* NO adsorbate on Ru(0001) precovered with acetylacetonate (acac) at an areal density of 2.5 nm⁻², 1.59 nm² cell, acac: acetylacetonate: r²SCAN+rVV10//rev-vdW-DF2 (remark: the same calculation in rev-vdW-DF2 missed its lab check on clean surfaces; the clean surface's cell may differ in width) weakening of adsorption relative to the clean surface (positive if weaker) 0.10 eV
* amorphous Ga-Zn oxide (Ga:Zn = 2:1), Ga atom (bonded to 5 O at 1.83 to 2.19 Å), defect-free, quenched sample 4: HSE06 on r²SCAN geometries (remark: such values missed their lab check; a learned potential made the glass) ⁷¹Ga quadrupolar coupling constant C_Q -25.5 MHz
* near-interface O vacancy in HfO$_2$/Ge(001), lower Ge(001) face, interface 2 with a-HfO$_2$, site 3.5 Å into the HfO$_2$, bonded to 3 Hf: DFT (r2SCAN) (remark: one site in one model; shallow levels aren't counted; a lower structure may be missing) charge state of lowest formation energy over the whole Ge band gap 2 e
* H-terminated 2×1 diamond(100) surface (one H per dimer atom) carrying 1.0 adsorbed HCl per nm², removal of one surface atom as CH2(g), lateral cell area of 1.01 nm²: r²SCAN+rVV10 (remark: not checked against measurements; a rebuilt layer, which a real surface needn't reach; an upper bound) ΔE$_{removal}$ at the most favorable site found, with any ligands drawn from the surface 5.92 eV
* amorphous indium-zinc oxide (1:1 In:Zn), O atom (bonded to 4 In; 3.13 Å from the defect) at an O vacancy (charge 0; the missing O was bonded to 3 In; nearest metals In at 2.0 Å, In at 2.3 Å, In at 2.6 Å, Zn at 3.2 Å and Zn at 3.3 Å): DFT (r2SCAN) (remark: such values missed their lab check; a learned potential made the glass; it may ionize in a larger cell) ¹⁷O NMR quadrupolar coupling parameter C_Q -2.74 MHz, asymmetry η$_Q$ of the quadrupole coupling tensor 0.85
* α-cristobalite SiO$_2$(101) surface with 4.9 single silanol groups per nm², band of the bend of NH bonded to N and Ru (the lower in wavenumber of 2 such; one mode per cell) at the reacting site after the step O-Ru(EtCp)* + N2H4 → O-Ru(NHNH2)* + EtCpH (earlier: Ru(EtCp)(dmpd) binds at O-H and loses dmpd as Hdmpd; dmpd = 2,4-dimethylpentadienyl), lateral cell size 1.6 nm²: rev-vdW-DF2 (remark: not checked against measurements; the product may have lower forms) surface-normal component of the infrared intensity per cell 2.9 km/mol
* cubic indium(III) phosphide in F$\bar{4}$3m, #216, pair made of Sn substituting for In and O substituting for P, ground-state configuration in each charge state: hybrid DFT (HSE06) change in defect formation energy at -1.5% volumetric strain under hydrostatic deformation, charge state 0 -106 meV, change in defect formation energy at +1.5% volumetric strain under hydrostatic deformation, charge state 0 98 meV, change in defect formation energy at -2% biaxial strain in the (001) plane, most favorable orientation, charge state 0 -168 meV, change in defect formation energy at +2% biaxial strain in the (001) plane, most favorable orientation, charge state 0 100 meV, formation enthalpy change of the defect in charge state 0 with uniaxial loading along [110] to -1% strain, preferred orientation -78 meV, formation enthalpy change of the defect in charge state 0 with uniaxial loading along [110] to +1% strain, preferred orientation -19 meV
* amorphous Ga-Zn oxide (Ga:Zn = 1:1), Zn atom (bonded to 4 O at 1.91 to 2.06 Å), defect-free, quenched sample 5: HSE06 on r²SCAN geometries (remark: such values missed their lab check; a learned potential made the glass; the sign means little, as η is near 1) zinc-67 quadrupolar coupling C_Q -15.1 MHz
* Mo$_3$Si (trimolybdenum silicide) in Pm$\bar{3}$n, #223, N bound to the Si vacancy, N with 4 Mo neighbours, one Mo atom relocated onto the Si sublattice, energy includes vacancy creation, N sourced from NH$_3$ with H$_2$ evolved, removed Si to its pure element: RPBE on rescaled r²SCAN geometries (remark: not checked against measurements) energy of solution ΔE$_{sol}$ (ZPE not included) 4.79 eV, solution energy including r2SCAN zero-point energy 4.38 eV
* excess nitrogen atom in a-Ti$_{35}$Al$_{15}$N$_{50}$, in one cell, at the most stable site, with nearby atoms Al 1.98, Al 2.01, Ti 2.13, Ti 2.38, Ti 2.46, Ti 2.69, Ti 2.70 Å away: DFT (r2SCAN) (remark: a learned potential made the glass) partial charge on nitrogen from Bader analysis -2.05 e, rough estimate of the partial volume of nitrogen -0.1 Å3, largest displacement magnitude among host atoms (on Al) 0.74 Å
* ZrSi2 in Cmcm, Sn on Zr's site: optB86b-vdW on r²SCAN geometries (remark: not checked against measurements) defect formation energy of dissolved Sn, chemical potentials fixed by bulk Sn and bulk Zr 4.94 eV
* amorphous indium-zinc oxide (1:2 In:Zn), O atom (bonded to 1 In and 3 Zn; 2.61 Å from the defect) at an O vacancy holding one H (charge +1; as H on metal; the missing O was bonded to 1 In and 3 Zn; nearest metals Zn at 1.9 Å, Zn at 2.0 Å, In at 2.3 Å, Zn at 2.6 Å and Zn at 3.4 Å): DFT (r2SCAN) (remark: such values missed their lab check; a learned potential made the glass) ¹⁷O NMR quadrupolar coupling parameter C_Q 1.90 MHz, asymmetry η$_Q$ of the quadrupole coupling tensor 0.53